Computed values

r²SCAN predicts that Y4PdAl12 (space group Im-3m) has a Bader volume averaged over Y sites of 16.0 Å^3, a Bader volume averaged over Pd sites of 31.6 Å^3 and a Bader volume averaged over Al sites of 18.8 Å^3. r²SCAN gives Nb5VMo4 (space group P4/mmm) a Bader volume averaged over Nb sites of 15.7 Å^3, a Bader volume averaged over V sites of 13.9 Å^3 and a Bader volume averaged over Mo sites of 18.3 Å^3. r2SCAN+rVV10 gives Sr2Pd3InSb4 (space group P-4m2) a Bader volume averaged over Sr sites of 19.8 Å^3, a Bader volume averaged over Pd sites of 23.1 Å^3, a Bader volume averaged over In sites of 22.1 Å^3 and a Bader volume averaged over Sb sites of 28.0 Å^3. r²SCAN gives YTaAl (space group P4/nmm) a Bader volume averaged over Y sites of 18.1 Å^3, a Bader volume averaged over Ta sites of 22.4 Å^3 and a Bader volume averaged over Al sites of 27.4 Å^3. r²SCAN predicts that Zr3Ti2TaN6 (space group C2/m) has a Bader volume averaged over Zr sites of 11.2 Å^3, a Bader volume averaged over Ti sites of 8.2 Å^3, a Bader volume averaged over Ta sites of 10.9 Å^3 and a Bader volume averaged over N sites of 11.8 Å^3. r²SCAN gives YbCu2Si2 (space group I4/mmm) a Bader volume averaged over Yb sites of 15.0 Å^3, a Bader volume averaged over Cu sites of 14.0 Å^3 and a Bader volume averaged over Si sites of 17.3 Å^3. r2SCAN+rVV10 gives Pd2Te3 (space group R-3m) a Bader volume averaged over Pd sites of 18.4 Å^3 and a Bader volume averaged over Te sites of 26.2 Å^3. r2SCAN+rVV10 gives Rb2NaLiSe2 (space group Ibam) a Bader volume averaged over Rb sites of 30.0 Å^3, a Bader volume averaged over Na sites of 9.6 Å^3, a Bader volume averaged over Li sites of 4.0 Å^3 and a Bader volume averaged over Se sites of 47.6 Å^3. r²SCAN predicts that ZrRuSn (space group P-62m) has a Bader volume averaged over Zr sites of 14.2 Å^3, a Bader volume averaged over Ru sites of 21.6 Å^3 and a Bader volume averaged over Sn sites of 20.4 Å^3. r²SCAN predicts that Pa7Tl (space group Fm-3m) has a Bader volume averaged over Pa sites of 24.7 Å^3 and a Bader volume averaged over Tl sites of 24.5 Å^3. r2SCAN+rVV10 gives K3TlNp2S6 (space group C2/m) a Bader volume averaged over K sites of 21.4 Å^3, a Bader volume averaged over Tl sites of 30.0 Å^3, a Bader volume averaged over Np sites of 19.7 Å^3 and a Bader volume averaged over S sites of 32.5 Å^3. r²SCAN predicts that LaAl3O6 (space group C2/c) has a Bader volume averaged over La sites of 18.2 Å^3, a Bader volume averaged over Al sites of 3.7 Å^3 and a Bader volume averaged over O sites of 16.9 Å^3. r2SCAN+U gives Cs2AgPuI6 (space group C2/m) a Bader volume averaged over Cs sites of 44.6 Å^3, a Bader volume averaged over Ag sites of 20.9 Å^3, a Bader volume averaged over Pu sites of 22.2 Å^3 and a Bader volume averaged over I sites of 52.9 Å^3. r²SCAN gives TaAs2 (space group C2/m) a Bader volume averaged over Ta sites of 13.8 Å^3 and a Bader volume averaged over As sites of 20.2 Å^3. r²SCAN predicts that Ti2NiIrCu2Ga2 (space group P-4m2) has a Bader volume averaged over Ti sites of 9.5 Å^3, a Bader volume averaged over Ni sites of 14.8 Å^3, a Bader volume averaged over Ir sites of 21.1 Å^3, a Bader volume averaged over Cu sites of 12.9 Å^3 and a Bader volume averaged over Ga sites of 13.2 Å^3. r²SCAN gives Ta6Ru5Pt (space group Immm) a Bader volume averaged over Ta sites of 13.5 Å^3, a Bader volume averaged over Ru sites of 17.9 Å^3 and a Bader volume averaged over Pt sites of 19.7 Å^3. r²SCAN gives BaCe2NiS5 (space group I4/mcm) a Bader volume averaged over Ba sites of 26.1 Å^3, a Bader volume averaged over Ce sites of 19.2 Å^3, a Bader volume averaged over Ni sites of 12.6 Å^3 and a Bader volume averaged over S sites of 26.3 Å^3. r²SCAN predicts that LaTa2O5N (space group P21) has a Bader volume averaged over La sites of 18.0 Å^3, a Bader volume averaged over Ta sites of 9.4 Å^3, a Bader volume averaged over O sites of 13.2 Å^3 and a Bader volume averaged over N sites of 15.1 Å^3. r²SCAN gives RbF3 (space group P212121) a Bader volume averaged over Rb sites of 25.4 Å^3 and a Bader volume averaged over F sites of 15.4 Å^3. r²SCAN gives Hf4BN2 (space group Cmcm) a Bader volume averaged over Hf sites of 13.6 Å^3, a Bader volume averaged over B sites of 16.9 Å^3 and a Bader volume averaged over N sites of 11.9 Å^3. r²SCAN gives Sc3CoSn3 (space group C2/m) a Bader volume averaged over Sc sites of 12.8 Å^3, a Bader volume averaged over Co sites of 19.0 Å^3 and a Bader volume averaged over Sn sites of 30.9 Å^3. r2SCAN+rVV10 predicts that C11H12O6 (space group P-1) has a Bader volume averaged over C sites of 8.5 Å^3, a Bader volume averaged over H sites of 5.1 Å^3 and a Bader volume averaged over O sites of 15.7 Å^3. r²SCAN predicts that V2Co9Zn (space group P4/mmm) has a Bader volume averaged over V sites of 9.1 Å^3, a Bader volume averaged over Co sites of 11.5 Å^3 and a Bader volume averaged over Zn sites of 10.8 Å^3. r²SCAN gives Ni2CoSi (space group P2_1/m) a Bader volume averaged over Ni sites of 10.6 Å^3, a Bader volume averaged over Co sites of 10.7 Å^3 and a Bader volume averaged over Si sites of 10.6 Å^3. r²SCAN gives Sc2Hf2Ag (space group I4/mmm) a Bader volume averaged over Sc sites of 13.6 Å^3, a Bader volume averaged over Hf sites of 27.1 Å^3 and a Bader volume averaged over Ag sites of 27.2 Å^3. r²SCAN gives Ca2Pd2Cd (space group Immm) a Bader volume averaged over Ca sites of 14.7 Å^3, a Bader volume averaged over Pd sites of 28.8 Å^3 and a Bader volume averaged over Cd sites of 26.2 Å^3. r²SCAN gives Rb3LiHg2F9 (space group P-3m1) a Bader volume averaged over Rb sites of 24.4 Å^3, a Bader volume averaged over Li sites of 3.1 Å^3, a Bader volume averaged over Hg sites of 16.0 Å^3 and a Bader volume averaged over F sites of 14.9 Å^3. r²SCAN predicts that Y3NiPt8 (space group Cm) has a Bader volume averaged over Y sites of 14.4 Å^3, a Bader volume averaged over Ni sites of 14.9 Å^3 and a Bader volume averaged over Pt sites of 19.9 Å^3. r²SCAN gives Y2ScCu (space group Pnma) a Bader volume averaged over Y sites of 21.4 Å^3, a Bader volume averaged over Sc sites of 18.6 Å^3 and a Bader volume averaged over Cu sites of 35.5 Å^3. r²SCAN predicts that Ti2CrNi (space group Fm-3m) has a Bader volume averaged over Ti sites of 10.3 Å^3, a Bader volume averaged over Cr sites of 15.8 Å^3 and a Bader volume averaged over Ni sites of 17.2 Å^3. r²SCAN gives Ag3In3SnS8 (space group R-3m) a Bader volume averaged over Ag sites of 18.7 Å^3, a Bader volume averaged over In sites of 15.2 Å^3, a Bader volume averaged over Sn sites of 14.3 Å^3 and a Bader volume averaged over S sites of 24.9 Å^3. r²SCAN gives CrAu14Zn (space group Amm2) a Bader volume averaged over Cr sites of 11.6 Å^3, a Bader volume averaged over Au sites of 18.0 Å^3 and a Bader volume averaged over Zn sites of 12.2 Å^3.